With optB88-vdW//rev-vdW-DF2, we obtain for the reaction Al(CH3CH(CH2)CH3)3Br* + ZrBr3* → Al(CH3CH(CH2)CH3)2Br* + Zr(CH3CH(CH2)CH3)Br3* on Al-terminated D023-ZrAl3(110) (remark: this method puts whole depositions too far uphill) a ΔE of reaction with adsorbates at infinite separation of -0.73 eV.